{"compound": "As2Se3", "space_group": "P-3m1", "system": "electrons", "method": "r2SCAN + spin-orbit coupling", "remark": "The undoped crystal's own electrons and holes change the coefficient by 10 μV/K or more up to 10¹⁸ per cm³ at 600 K and up to 10¹⁹ at 900 K, and the second set's often at heavier doping and lower temperature too. Those values hang on the gap, and on giving electrons and holes the same relaxation time. r2SCAN usually makes a gap too narrow. HSE06 gives these bands a gap of 0.83 eV", "600 K Seebeck coefficient when doped to 1e+18 carriers per cubic centimeter [μV/K]": -509, "600 K Seebeck coefficient when doped to 1e+19 carriers per cubic centimeter [μV/K]": -344, "600 K Seebeck coefficient when doped to 1e+20 carriers per cubic centimeter [μV/K]": -172, "600 K Seebeck coefficient when doped to 1e+21 carriers per cubic centimeter [μV/K]": -85}
{"compound": "CuNi2O8P2", "space_group": "#14", "system": "absolute temperature 300 K", "method": "r2SCAN+U", "percentage ratio of third-order to harmonic forces under classical thermal sampling": 13, "4ph percentage of the scattering rate of heat-carrying modes": 5, "wave-like tunneling share of κL in percent": 3}
{"compound": "SrPtGe3", "space_group": "I4mm", "system": "electrons", "method": "HSE06 + spin-orbit coupling", "300 K Seebeck coefficient when doped to 1e+18 carriers per cubic centimeter [μV/K]": -2, "300 K Seebeck coefficient when doped to 1e+19 carriers per cubic centimeter [μV/K]": -2, "300 K Seebeck coefficient when doped to 1e+20 carriers per cubic centimeter [μV/K]": -2, "300 K Seebeck coefficient when doped to 1e+21 carriers per cubic centimeter [μV/K]": -4}
{"compound": "Mg3Ni3MnO8", "space_group": "R-3m", "system": "at 300 K", "method": "r2SCAN+U", "phononic part of the thermal conductivity [W m-1 K-1]": 13, "isotopically pure lattice thermal conductivity [W m-1 K-1]": 14, "κph with boundary scattering for 100 nm grains [W m-1 K-1]": 7.9, "phonon thermal diffusivity [mm²/s]": 4.1, "isochoric volumetric heat capacity [MJ/(m³ K)]": 3.21, "anharmonic linewidth/frequency (heat-capacity-weighted, %)": 1.3}